Crystal  System  Theory  Remark  Result
gas-phase dissociative electron attachment e⁻ + SeH(OtBu) → Se(OtBu) + H⁻  -  B2GP-PLYP-D3(BJ)//ωB97X-D3(BJ)  not checked against measurements  thermochemical threshold energy at 0 K 2.31 eV
gaseous WOCl  -  PBE0-D3(BJ)  -  energy of the broken-symmetry doublet relative to the quartet 54.4 kJ/mol
Ru on 1L 1T-SnS2 (one adsorbed atom)  -  PBEsol  the same calculation in r2SCAN+rVV10 missed its lab check on barriers; assumes that the spin changes freely along the path; functionals disagree on its spin  hopping diffusion barrier in the easiest direction 2.673 eV
HfO2/SiO2/Si0.75Ge0.25(001) (channel strained to Si)  Si atom (bonded to 1 H at 1.65 Å, 2 Si at 2.33 to 2.34 Å and 2 Ge at 2.37 to 2.56 Å; bonded to the added H; 7.5 Å into the Si0.75Ge0.25 from the Si0.75Ge0.25/SiO2 interface at the channel's upper face) at interstitial H (charge -1; 7.5 Å into the Si0.75Ge0.25 from the Si0.75Ge0.25/SiO2 interface at the channel's lower face) in a stack  r²SCAN ΔSCF on HSE06 geometries  atoms' shifts narrowly missed their lab check; one small model of the interface; the alloy is an ordered stand-in; the frozen core made Si's shifts 12% too large in test molecules  core-level Si 2p binding-energy shift (relative to the mean line inside the Si0.75Ge0.25 without the defect) -0.44 eV
F-covered Si0.5Ge0.5(100) surface (2×1, 1 F on each dimer atom)  etch step (*Ge)(*Si)SiF2 + HF(g) → (*Ge)SiF3 + *SiH (HF breaking the Si-Si back bond; once the site has reacted with 1 F2), at the Si that starts bonded to F at 1.59, F at 1.59, Si at 2.34 and Ge at 2.38 Å, whose 2.34 Å bond breaks, 1.22 nm² cell  RPBE//r²SCAN+rVV10  not checked against measurements; one random arrangement of the alloy  adsorption energy before reaction (negative if bound) 0.02 eV; reaction energy (from the separated reactants to the product) -0.77 eV
gaseous HfI3  name: hafnium triiodide  r²SCAN-D4//ωB97X-D3(BJ)  not checked against measurements; a ground state's spin is unsure; probably a little low, as the bonds to iodine come out too short  anion vertical detachment energy 1.54 eV
polar orthorhombic (Pca21) ZrO2 with Al on 6.25% of the cation sites and compensating vacancies on 1.56% of the O sites  (001) film at -3% biaxial strain, one quasi-random Zr30Al2O63 cell, uniform polarization reversal through the tetragonal structure  r²SCAN+rVV10  -  mean travel of the anions relative to the cations 0.518 Å; effective charge of an anion over its travel -2.09 e
bixbyite In2O3  Ge diffusing interstitially, path: the lowest for long-range travel, charge +2  r²SCAN  a rival form or path lies close; it may have changed its form; not checked against measurements  migration barrier at -2% biaxial strain in the (001) plane in the most favourable orientation 0.889 eV; migration barrier at +2% biaxial strain in the (001) plane in the most favourable orientation 0.840 eV